DFT results

LuGaO in C2/c was studied in DFT-r2SCAN, where its magnetic moment equals 0.0 μB/atom.
Al1 Be6 Fe6 in R-3m, No. 166 was studied in DFT-r2SCAN, where its magnetic moment equals 1.1 μB/atom.
Within DFT-r2SCAN, Ni9 S8 in Fm-3m, No. 225 is found to have a formation energy of -0.4 eV/atom.
Bi1 Ca1 Cl1 O4 Si1 in P2/c, No. 13 was studied in r²SCAN+rVV10 (remark: the crystal is unstable), where its energy to give off O2 equals 4.68 eV per molecule.
Mn2Sn2O5 in P-1 was studied in r²SCAN+U+rVV10, where its formation energy equals -1.9 eV/atom.
Within DFT-PBEsol, In1 Pd1 Ti2 in I4/mmm, No. 139 is found to have a shear modulus of 34 GPa and a Young's modulus of 93 GPa.
Within DFT-r2SCAN, Au2 Ga2 O4 Si1 in R-3, No. 148 is found to have a density of 6.88 g/cm³, an energy above competing phases of 228 meV/atom, a cohesive energy of 4.76 eV/atom and a states at Fermi level of 0.07 per eV per atom.
Bi1 Fe1 O4 in I41md, No. 109 was studied in DFT-r2SCAN, where its formation energy equals -1.2 eV/atom.
Ga2 N4 Sn1 Zn1 in Pna21, No. 33 was studied in a photovoltaic cell's simulation (drift-diffusion, with HSE06's gap and AMSET on r²SCAN's bands), where its cell efficiency under the laser at 520 nm equals 59.0 %, its fill factor under the laser at 520 nm equals 88 %, its short-circuit current per watt under the laser at 520 nm equals 412 mA/W and its open-circuit voltage under the laser at 520 nm equals 1.63 V.
Within a learned potential, on a structure that the potential relaxed and DFT didn't, Au1 F7 Ru1 in P21/c, No. 14 is found to have a volume by a learned potential, on a structure that it relaxed and DFT didn't of 14.61 Å³ per atom, a formation energy by a learned potential, on a structure that it relaxed and DFT didn't of -1.326 eV per atom and an energy above rivals by a learned potential, on a structure that it relaxed and DFT didn't of 21 meV per atom.
Within r²SCAN+rVV10, Ni2SnTe3 in Pc is found to have a formation energy of -0.2 eV/atom.
Se3 Si1 in Cc, No. 9 was studied in r²SCAN+rVV10, where its formation energy equals -0.3 eV/atom.